Calculated properties

Compound, Case, Theory, Remark, Result
"fluorinated β-Ga2O3(010), with 2.9 terminal F and 8.7 bridging F per nm²", "surface Ga atom (bonded to 3 F and 3 O; 1.5 Å below the adsorbate-free surface's top heavy atom) beside reacted HfCl4 (split into Cl3Hf (on F and Ga) and Cl (on Ga)), coverage 0.73 per nm²", r²SCAN ΔSCF on r²SCAN+rVV10 geometries, "its lab check passed, but had no case like this; the surface is metastable, as it has a lower form; other products may be lower", "binding energy offset of the gallium 2p3/2 photoemission peak from the substrate's own peak -0.21 eV; initial-state contribution to the Ga 2p3/2 core-level shift relative to the substrate peak -0.73 eV; Ga 2p3/2 XPS shift due to final-state effects, measured from the substrate's own peak 0.52 eV"
GaN(10-10) (clean surface), "surface Ga atom (bonded to 3 N, and to C of the adsorbate; 0.1 Å above the adsorbate-free surface's top heavy atom; one of 2 alike) beside intact adsorbed hexafluorobutadiene, areal coverage of 1.01 per square nanometer", PBEsol ΔSCF on r²SCAN+rVV10 geometries, "its lab check passed, but had no case like this", binding energy offset of the gallium 2p3/2 photoemission peak from the substrate's own peak 0.25 eV